{"formula": "Pca2_1 HfO2 (101) slab in vacuum (4 cation layers)", "case": "polarization along c, 1 OH⁻ adsorbed on the positive surface and 1 H⁺ on the negative surface per 36 Å² cell", "xc": "HSE06 on r²SCAN+rVV10 geometries", "remark": "not checked against measurements; the bare film is only metastable; sensitive to the arrangement of H", "change in ionization potential relative to the bare film (from the bulk VBM, averaged over both surfaces) [eV]": 0.01}
{"formula": "t-Hf0.5Zr0.5O2 (100) slab in vacuum (P42/nmc, 8 cation layers)", "case": "indices based on a 3.6 × 3.6 × 5.2 Å unit cell, layered Hf/Zr ordering, 3 adsorbed HF per face, 37 Å² surface cell", "xc": "one-shot HSE06 on r²SCAN+rVV10 orbitals and geometries", "remark": "not checked against measurements; the bare film is only metastable; it may have no barrier to the lower form; sensitive to the arrangement of H; only metastable", "change in ionization potential relative to the bare film (from the bulk VBM, averaged over both surfaces) [eV]": 0.41}